Computed values

r²SCAN+rVV10 run on film of hexagonal InGaO3(0001) on cuprite Cu2O(111) finished: work of separation (WoS) = 1.25 J/m^2, minimum distance across the interface d_min = 1.84 Å, interface dipole barrier = -0.400 eV
r²SCAN+rVV10 run on film of tetragonal SnO2(100) on tetragonal AlGaAs2(100) [zincblende (110)] finished: work of separation (WoS) = 1.62 J/m^2, minimum distance across the interface d_min = 1.74 Å, interface dipole barrier = 0.477 eV
r²SCAN+rVV10 run on film of cubic KCl(100) on anti-K2NiF4-type Ca4P2O(001) finished: work of separation (WoS) = 0.794 J/m^2, minimum distance across the interface d_min = 2.80 Å, interface dipole barrier = -0.976 eV
r²SCAN+rVV10 run on film of trigonal Mg4Ta2O9(0001) on rhombohedral La2GeI2(0001) finished: work of separation (WoS) = 0.288 J/m^2, minimum distance across the interface d_min = 3.16 Å, interface dipole barrier = 0.195 eV
r²SCAN+rVV10 run on P63/mmc WSe2(0001) on P-3m1 SrMg2Sb2(0001) finished: work of separation (WoS) = 0.369 J/m^2, minimum distance across the interface d_min = 3.01 Å, interface dipole barrier = -0.0488 eV
r²SCAN+rVV10 run on film of α-Al(100) on orthorhombic CaSO4(010) (remark: this method failed a lab check: work of separation) finished: work of separation (WoS) = 0.223 J/m^2
r²SCAN+rVV10 run on film of body-centered cubic Li(100) on NaCl-type TbAs(100) finished: work of separation (WoS) = 1.05 J/m^2, minimum distance across the interface d_min = 2.42 Å, junction contact potential = -0.889 eV
r²SCAN+rVV10 run on Co(0001) on NaCl(110) (rock salt structure) (remark: this method failed a lab check: a work of adhesion's change between two substrates) finished: interfacial cleavage energy = 0.620 J/m^2, work of adhesion (lesser of the work of separation and twice the metal surface energy) = 0.625 J/m^2, Young–Dupré contact angle = 139 deg